Computed values

Within HSE06 on r2SCAN geometries, an O atom (bonded to 1 In and 2 Ga; 2.96 Å from the defect) at interstitial H (charge -1; as a hydroxyl; nearest metals Ga at 2.2 Å, Ga at 2.5 Å, Ga at 2.7 Å, Zn at 2.8 Å and In at 3.0 Å) in am-InGaZnO4 (remark: such values missed their lab check; a learned potential made the glass; metals trap two of the electrons, and in HSE06 such forms are almost never as stable as charge +1; includes a lasting rearrangement of the glass) is found to have a ¹⁷O quadrupole coupling C_Q (eQV_zz/h) of 5.41 MHz.